W2SeTe3, V substituting for W (next to 2 Se and 4 Te) in a sheet, 1 in 12
functional: HSE
remark: doubtful
work function: 5.02 eV

Mg2Ag3In (10-10) [No. 164], thickness t = 8.1 Å
functional: vdW-DF-cx
work function: 3.57 eV

Mg2NiGa3, thin (010)-oriented layer, ~8 Å thick, indexed on the ordered crystal's axes, outermost Mg replaced by Li
functional: r²SCAN
work function: 3.30 eV

TaNbMnB4 (010) [No. 44], thickness t = 8.0 Å
functional: r²SCAN
remark: doubtful
work function: 4.83 eV

VHfTaC3 (100) [No. 107], thickness t = 9.4 Å
functional: GGA-PBEsol
work function: 3.93 eV

Ti4CSb2, thin (001)-oriented layer, ~14 Å thick, indexed on the ordered crystal's axes, outermost Ti replaced by Sc
functional: r²SCAN
work function: 3.16 eV

YCu4Zn2 [I4/mmm], (100) surface, 9.5 Å film
functional: HISS
work function: 4.08 eV

La2Rh2Bi (100) [No. 127], thickness t = 11.5 Å
functional: HSE
work function: 2.64 eV

Ni4CuAl3 (110) [No. 123], thickness t = 4.1 Å
functional: LDA
work function: 4.75 eV

Fr2BiF6 (10-11) [No. 164], thickness t = 7.6 Å
functional: r²SCAN
work function: 6.14 eV

ordered InP0.4Sb0.6 (010) [No. 71], thickness t = 8.7 Å
functional: HSE
work function: 4.65 eV

Ba4Sr3Ca2 [C2/m], (110) surface, 12.5 Å film
functional: HISS+SOC
work function: 2.47 eV

V3Rh7 [C2/m], (100) surface, 13.3 Å film
functional: GGA-PBEsol
work function: 4.33 eV

ordered WS1.5Te0.5, vanadium atom occupying a W lattice site (next to 5 S and 1 Te) in a sheet, substituted fraction x = 1/12
functional: GGA-PBEsol
remark: doubtful
work function: 5.76 eV

Pb5STe4 [C2/m], (010) surface, 6.7 Å film
functional: GGA-PBEsol
work function: 4.40 eV

Ag2CuSnSe4 [I-4], (100) surface, 8.8 Å film
functional: HSE
work function: 5.42 eV